crystal; system; functional; result
gaseous SnCl3(NEtMe); name: trichloro(ethylmethylamido)tin; ωB97M-V//ωB97X-D3(BJ); "N 2p share of the orbital emptied by vertical ionization 69 %; H 1s share of the orbital emptied by vertical ionization 17 %; Cl 3p share of the orbital emptied by vertical ionization 4 %; root-mean-square radius of the orbital emptied by vertical ionization 1.6 Å"
gaseous AsH(NHMe)2; name: bis(methylamino)arsine; ωB97M-V//ωB97X-D3(BJ); "N 2p share of the orbital emptied by vertical ionization 83 %; H 1s share of the orbital emptied by vertical ionization 11 %; root-mean-square radius of the orbital emptied by vertical ionization 2.0 Å"
gaseous Ni(iPr-amd); name: (N,N'-diisopropylacetamidinato)nickel; ωB97M-V//ωB97X-D3(BJ); "N 2p share of the orbital emptied by vertical ionization 51 %; Ni 3d share of the orbital emptied by vertical ionization 41 %; root-mean-square radius of the orbital emptied by vertical ionization 1.7 Å"
gaseous C2N2; name: cyanogen; ωB97M-V//ωB97X-D3(BJ); "N 2p share of the orbital emptied by vertical ionization 64 %; C 2p share of the orbital emptied by vertical ionization 34 %; root-mean-square radius of the orbital emptied by vertical ionization 1.8 Å"
gaseous ZrCl3(NH2); name: amidotrichlorozirconium; ωB97M-V//ωB97X-D3(BJ); "N 2p share of the orbital emptied by vertical ionization 77 %; Cl 3p share of the orbital emptied by vertical ionization 16 %; Zr 4d share of the orbital emptied by vertical ionization 6 %; root-mean-square radius of the orbital emptied by vertical ionization 1.7 Å"
gaseous ZnCl(NEtMe); name: chloro(ethylmethylamido)zinc; ωB97M-V//ωB97X-D3(BJ); "N 2p share of the orbital emptied by vertical ionization 75 %; H 1s share of the orbital emptied by vertical ionization 18 %; root-mean-square radius of the orbital emptied by vertical ionization 1.5 Å"
gaseous HNCO; name: isocyanic acid; ωB97M-V//ωB97X-D3(BJ); "N 2p share of the orbital emptied by vertical ionization 60 %; O 2p share of the orbital emptied by vertical ionization 36 %; root-mean-square radius of the orbital emptied by vertical ionization 1.4 Å"
gaseous tBu-dad; name: 1,4-di-tert-butyl-1,4-diazabutadiene; ωB97M-V//ωB97X-D3(BJ); "N 2p share of the orbital emptied by vertical ionization 63 %; C 2p share of the orbital emptied by vertical ionization 16 %; H 1s share of the orbital emptied by vertical ionization 10 %; N 2s share of the orbital emptied by vertical ionization 8 %; root-mean-square radius of the orbital emptied by vertical ionization 1.5 Å"
gaseous Ag(Me-amd); name: (N,N'-dimethylacetamidinato)silver; ωB97M-V//ωB97X-D3(BJ); "N 2p share of the orbital emptied by vertical ionization 87 %; H 1s share of the orbital emptied by vertical ionization 10 %; root-mean-square radius of the orbital emptied by vertical ionization 1.8 Å"
gaseous Ga(NMe2); name: (dimethylamido)gallium; ωB97M-V//ωB97X-D3(BJ); "N 2p share of the orbital emptied by vertical ionization 70 %; H 1s share of the orbital emptied by vertical ionization 18 %; Ga 4p share of the orbital emptied by vertical ionization 8 %; root-mean-square radius of the orbital emptied by vertical ionization 1.5 Å"
gaseous SnF(NH2); name: amidofluorotin; ωB97M-V//ωB97X-D3(BJ); "N 2p share of the orbital emptied by vertical ionization 89 %; Sn 5p share of the orbital emptied by vertical ionization 8 %; root-mean-square radius of the orbital emptied by vertical ionization 1.2 Å"
gaseous SiCl3(dmae); name: trichloro(2-dimethylaminoethoxy)silane; ωB97M-V//ωB97X-D3(BJ); "N 2p share of the orbital emptied by vertical ionization 65 %; H 1s share of the orbital emptied by vertical ionization 20 %; C 2p share of the orbital emptied by vertical ionization 6 %; root-mean-square radius of the orbital emptied by vertical ionization 1.6 Å"
gaseous PH2(NHtBu); name: (tert-butylamino)phosphine; ωB97M-V//ωB97X-D3(BJ); "N 2p share of the orbital emptied by vertical ionization 70 %; H 1s share of the orbital emptied by vertical ionization 13 %; C 2p share of the orbital emptied by vertical ionization 12 %; root-mean-square radius of the orbital emptied by vertical ionization 1.6 Å"
gaseous WF5(NEt2); name: (diethylamido)pentafluorotungsten; ωB97M-V//ωB97X-D3(BJ); "N 2p share of the orbital emptied by vertical ionization 52 %; W 5d share of the orbital emptied by vertical ionization 14 %; C 2p share of the orbital emptied by vertical ionization 13 %; F 2p share of the orbital emptied by vertical ionization 12 %; H 1s share of the orbital emptied by vertical ionization 6 %; root-mean-square radius of the orbital emptied by vertical ionization 1.8 Å"
gaseous EtNH2; name: ethylamine; ωB97M-V//ωB97X-D3(BJ); "N 2p share of the orbital emptied by vertical ionization 75 %; C 2p share of the orbital emptied by vertical ionization 12 %; N 2s share of the orbital emptied by vertical ionization 5 %; H 1s share of the orbital emptied by vertical ionization 5 %; root-mean-square radius of the orbital emptied by vertical ionization 1.4 Å"
gaseous InH2(NH2); name: amidodihydridoindium; ωB97M-V//ωB97X-D3(BJ); "N 2p share of the orbital emptied by vertical ionization 92 %; In 5p share of the orbital emptied by vertical ionization 7 %; root-mean-square radius of the orbital emptied by vertical ionization 1.2 Å"
gaseous Ga(NHMe)3; name: tris(methylamido)gallium; ωB97M-V//ωB97X-D3(BJ); "N 2p share of the orbital emptied by vertical ionization 86 %; H 1s share of the orbital emptied by vertical ionization 11 %; root-mean-square radius of the orbital emptied by vertical ionization 2.1 Å"
gaseous PCl2(NEtMe); name: dichloro(ethylmethylamino)phosphine; ωB97M-V//ωB97X-D3(BJ); "N 2p share of the orbital emptied by vertical ionization 63 %; Cl 3p share of the orbital emptied by vertical ionization 13 %; H 1s share of the orbital emptied by vertical ionization 11 %; C 2p share of the orbital emptied by vertical ionization 9 %; root-mean-square radius of the orbital emptied by vertical ionization 1.8 Å"
gaseous Ta(NtBu)F3; name: (tert-butylimido)trifluorotantalum; ωB97M-V//ωB97X-D3(BJ); "N 2p share of the orbital emptied by vertical ionization 53 %; Ta 5d share of the orbital emptied by vertical ionization 18 %; C 2p share of the orbital emptied by vertical ionization 16 %; F 2p share of the orbital emptied by vertical ionization 6 %; root-mean-square radius of the orbital emptied by vertical ionization 1.7 Å"
gaseous GeCl3(NEt2); name: trichloro(diethylamino)germane; ωB97M-V//ωB97X-D3(BJ); "N 2p share of the orbital emptied by vertical ionization 68 %; C 2p share of the orbital emptied by vertical ionization 11 %; H 1s share of the orbital emptied by vertical ionization 10 %; Cl 3p share of the orbital emptied by vertical ionization 6 %; root-mean-square radius of the orbital emptied by vertical ionization 1.6 Å"
gaseous SnMe3(Me-amd); name: (N,N'-dimethylacetamidinato)trimethyltin; ωB97M-V//ωB97X-D3(BJ); "N 2p share of the orbital emptied by vertical ionization 84 %; H 1s share of the orbital emptied by vertical ionization 10 %; C 2p share of the orbital emptied by vertical ionization 4 %; root-mean-square radius of the orbital emptied by vertical ionization 1.8 Å"
gaseous SH(NEtMe); name: (ethylmethylamido)hydridosulfur; ωB97M-V//ωB97X-D3(BJ); "N 2p share of the orbital emptied by vertical ionization 65 %; H 1s share of the orbital emptied by vertical ionization 22 %; C 2p share of the orbital emptied by vertical ionization 5 %; root-mean-square radius of the orbital emptied by vertical ionization 1.6 Å"
gaseous BCl2(NMe2); name: dichloro(dimethylamino)borane; ωB97M-V//ωB97X-D3(BJ); "N 2p share of the orbital emptied by vertical ionization 58 %; Cl 3p share of the orbital emptied by vertical ionization 16 %; H 1s share of the orbital emptied by vertical ionization 15 %; C 2p share of the orbital emptied by vertical ionization 5 %; B 2p share of the orbital emptied by vertical ionization 4 %; root-mean-square radius of the orbital emptied by vertical ionization 1.8 Å"
gaseous SnF3(NH2); name: amidotrifluorotin; ωB97M-V//ωB97X-D3(BJ); "N 2p share of the orbital emptied by vertical ionization 87 %; F 2p share of the orbital emptied by vertical ionization 5 %; root-mean-square radius of the orbital emptied by vertical ionization 1.2 Å"